Computed values

La3Fe2O10 (space group C2/m) by DFT-PBE => volumetric mass density 5.84 g/cm3, decomposition energy (negative if stable) 26 meV per atom, crystal binding energy relative to isolated atoms 5.83 eV/atom, D(EF) 0.46 per eV per atom